{"compound": "Y2Ir3Zn", "space_group": "R-3m", "method": "r2SCAN meta-GGA", "yttrium 4d density of states at the Fermi energy per eV per yttrium atom": 0.42, "iridium 5d density of states at the Fermi energy per eV per iridium atom": 0.71, "zinc 3d density of states at the Fermi energy per eV per zinc atom": 0.034}
{"compound": "Ti3Ir2Au3", "space_group": "P-62m", "method": "r2SCAN meta-GGA", "titanium 3d density of states at the Fermi energy per eV per titanium atom": 1.13, "iridium 5d density of states at the Fermi energy per eV per iridium atom": 0.16, "gold 5d density of states at the Fermi energy per eV per gold atom": 0.14}
{"compound": "BaYbPBr", "space_group": "R3m", "method": "r2SCAN+rVV10", "barium 5d density of states at the Fermi energy per eV per barium atom": 0.054, "ytterbium 5d density of states at the Fermi energy per eV per ytterbium atom": 0.034, "ytterbium 4f density of states at the Fermi energy per eV per ytterbium atom": 3.05, "phosphorus 3p density of states at the Fermi energy per eV per phosphorus atom": 0.020, "bromine 4p density of states at the Fermi energy per eV per bromine atom": 0.005}
{"compound": "Y₂Pd₃AgSi₄", "space_group": "P4̄m2", "method": "r2SCAN meta-GGA", "yttrium 4d density of states at the Fermi energy per eV per yttrium atom": 0.54, "palladium 4d density of states at the Fermi energy per eV per palladium atom": 0.17, "silver 4d density of states at the Fermi energy per eV per silver atom": 0.088, "silicon 3p density of states at the Fermi energy per eV per silicon atom": 0.32}
{"compound": "ScWTcOs", "space_group": "F4̄3m", "method": "r2SCAN meta-GGA", "scandium 3d density of states at the Fermi energy per eV per scandium atom": 0.087, "tungsten 5d density of states at the Fermi energy per eV per tungsten atom": 0.17, "technetium 4d density of states at the Fermi energy per eV per technetium atom": 0.16, "osmium 5d density of states at the Fermi energy per eV per osmium atom": 0.11}
{"compound": "NbMoS4", "space_group": "P-6m2", "method": "r2SCAN+rVV10", "niobium 4d density of states at the Fermi energy per eV per niobium atom": 0.55, "molybdenum 4d density of states at the Fermi energy per eV per molybdenum atom": 0.070, "sulfur 3p density of states at the Fermi energy per eV per sulfur atom": 0.052}
{"compound": "Ta₄GeB₃", "space_group": "P6₃/mmc", "method": "r2SCAN meta-GGA", "tantalum 5d density of states at the Fermi energy per eV per tantalum atom": 0.47, "germanium 4s density of states at the Fermi energy per eV per germanium atom": 0.010, "germanium 4p density of states at the Fermi energy per eV per germanium atom": 0.22, "boron 2p density of states at the Fermi energy per eV per boron atom": 0.091}
{"compound": "Sr₃LaTe₄", "space_group": "Cmmm", "method": "r2SCAN+rVV10", "strontium 4d density of states at the Fermi energy per eV per strontium atom": 0.30, "lanthanum 5d density of states at the Fermi energy per eV per lanthanum atom": 1.13, "lanthanum 4f density of states at the Fermi energy per eV per lanthanum atom": 0.16, "tellurium 5s density of states at the Fermi energy per eV per tellurium atom": 0.002, "tellurium 5p density of states at the Fermi energy per eV per tellurium atom": 0.038}